DFT results

| formula | space group | system | method | remark | result |
|---|---|---|---|---|---|
| 4H-silicon carbide | - | cadmium-for-carbon substitution (CdC), 4H crystal, h site of the C sublattice, uncharged defects, spin 2S = 2, n_def = 1×10²⁰ cm⁻³ | HSE06 (partly with r2SCAN force constants) + T-matrix and Boltzmann transport | the same calculation in r2SCAN missed its lab check; leaves out scattering by the defect's spin or reorientation; from a small supercell, whose images affect the defect strongly | mean phonon-defect scattering rate from the mass change alone (2 THz) 1.2 ns⁻¹; mean phonon-defect scattering rate from the mass change alone (3 THz) 8.9 ns⁻¹; mean phonon-defect scattering rate from the mass change alone (4 THz) 60 ns⁻¹; mean phonon-defect scattering rate from the mass change alone (6 THz) 330 ns⁻¹; mean phonon-defect scattering rate from the mass change alone (8 THz) 82 ns⁻¹; mean phonon-defect scattering rate from the mass change alone (12 THz) 74 ns⁻¹ |
| cubic BN (F-43m) with Si on 6.25% of the B sites (5.3×10²¹ cm⁻³) | - | periodic array of neutral dopants, at the undoped r2SCAN lattice | r2SCAN meta-GGA | not checked against measurements | mean linear lattice strain if the cell were freed 1.296 %; linear lattice strain per dopant density 2.44 Å³; theoretical change in the band gap from the dopants' lattice strain alone -0.051 eV |
| Mo monomer at a close-packed step on Nb(110) | - | - | transition-state theory on r2SCAN+rVV10 with PBEsol's prefactor | this method missed its lab check on barriers; the adatom is metastable, as it's lower once it enters or rearranges the surface; the slab's magnetism may be an artefact; the prefactor is assumed, and may be tenfold off; only a scale, as the barrier is under 3 kT | rate per path of descending the step by exchange (400 °C) 8.9e+10 s⁻¹ |
| elementary step *CH₃CH(CH₂)NC(CH₂)NCH(CH₃)CH₃ → *CH₃CH(CH₃)NC(CH₂)NCH(CH₂)CH₂ + *H on the Ni/Si-terminated (010) facet of NiSi in the cell setting with b < a < c | - | - | harmonic transition-state theory on r2SCAN+rVV10//rev-vdW-DF2 | the same calculation in rev-vdW-DF2 missed its lab check on barriers | log10 of the backward rate constant in s⁻¹ (300 °C, per site at unit coverages) 6.5 |
| Ti_Al substitutional defect at the coincidence-site interface of Al₃Sc(111) and Ta-terminated WC-structured TaN(0001) | - | solute replacing Al, d = 3.6 Å from the interface plane, solute density 1/0.87 nm⁻², coincidence cell 1:4, twist 0°, ε(TaN) = -1.6%, -1.6% | r2SCAN meta-GGA | not checked against measurements; an idealized interface, with no sites tried inside the TaN | segregation energy from a substitutional site in bulk Al3Sc (negative if bound) 0.34 eV |
| wurtzite aluminum nitride | - | scandium-for-aluminum substitution adjacent to a silicon-for-aluminum substitution (ScAl–SiAl), charge 0, spin 1/2, about C1 symmetry, nucleus: Al with 4 N at 1.87 to 1.90 Å, 5.32 Å from the atom with the most spin | HSE06 hybrid DFT | the isotropic part lacks core polarization | isotropic ²⁷Al hyperfine coupling a 33.6 MHz; axial ²⁷Al hyperfine coupling b (A∥ = a + 2b) 1.21 MHz |
| bare W(110) | - | band of the bend of CH bonded to two C and W (mixed with the C-C stretch of CH bonded to two C and W; the 7th highest in wavenumber of 7 such; 3 modes per cell) at the reacting site after the step aniline → NHPh* + H* (aniline dissociates at a bond to H), 1.1 nm² cell | r2SCAN+rVV10 | the product may have lower forms | share of the named motion in the band 64 % |
| HZO | Pc, #7 | tungsten-for-hafnium substitution adjacent to an yttrium-for-hafnium substitution (WHf–YHf), polar orthorhombic phase, Hf and Zr in alternate (001) planes, charge -1, spin 1, about C1 symmetry, nucleus: Zr with 7 O at 2.04 to 2.31 Å, 3.43 Å from the atom with the most spin | HSE06 hybrid DFT | not checked against measurements | quadrupole coupling eQVzz/h of ⁹¹Zr -19.5 MHz; field-gradient asymmetry η 0.55 |
| amorphous SiO2 of ordinary density, built by bond switching | - | reaction Si-O + H2 → Si-H + H-O of one molecule with one Si-O bond, at one 1.64 Å bond picked for a low transition state, with the attacked Si bonded to 4 O, and the leaving O to 2 Si at an angle of 129° to the bond | r2SCAN+rVV10 | barely checked against measurements; the glass is a bond-switching model; probably about 0.2 eV too low, to judge by coupled cluster on molecules | transition-state energy (relative to the free gas and the empty glass) 1.98 eV; activation barrier (from the molecule's lowest state beside the bond) 2.11 eV |
| diamond cubic Si | Fd-3m | Ga on Si's site next to interstitial Cr, charge 0, spin 5/2, about C3v symmetry, nucleus: Ga with 4 Si at 2.33 to 2.47 Å and 1 Cr at 2.51 Å, part of the defect, 2.51 Å from the atom with the most spin | PBEsol on HSE06 geometries | - | net spin on the atom (in its Voronoi cell) 0.087 electrons |
| tetragonal (P42/nmc) ZrO2 with Sc on 6.25% of the cation sites and Mo on 3.12% of the cation sites | - | stress-free, one quasi-random Zr29Sc2MoO64 cell | DFT (PBEsol) | the same calculation in r2SCAN+rVV10 missed its lab check | energy relative to the polar Pca21 phase 15.8 meV per formula unit |
| tantalum disilicide | P6₂22, #180 | La in solid solution, Δμi ≤ 0 and vacancy E_f ≥ 0 as the only bounds on the rich limits, no limits from other compounds | PBEsol on r2SCAN geometries | the same calculation in r2SCAN missed its lab check | equilibrium activation energy of diffusion by Si vacancies, from its most stable site (Ta-rich) 1.70 eV; equilibrium activation energy of diffusion by Si vacancies, from its most stable site (Si-rich) 5.20 eV |